Computed values

Calculations on the sodium niobium sulfide NaNbS2 (P63/mmc) with HSE06 with spin-orbit coupling yield a minimum direct gap minus fundamental gap from HSE06 with spin-orbit coupling of 0.61 eV and a HSE06 band gap reduction due to spin-orbit coupling of 0.00 eV.

With the study of adsorption in HSE06 (starting from r2SCAN's structures), we obtain for the Heusler ScPd2In (110) surface an energy of hydrogen adsorption with the Heyd–Scuseria–Ernzerhof (HSE06) functional of -0.45 eV, an energy of sulfur adsorption with the Heyd–Scuseria–Ernzerhof (HSE06) functional of -2.055 eV and a HSE06 adsorption energy difference ΔE_H* − ΔE_S* of 1.61 eV.

Calculations on the Zn8In7BP8S8 (-412) surface (P1) with r2SCAN (remark: may be polar) yield a surface energy σ of 0.66 J/m^2.

With r2SCAN+rVV10, we obtain for the (100) face of hafnium tantalum selenide HfTaSe4 (C2/m) a surface energy σ of 0.18 J/m^2.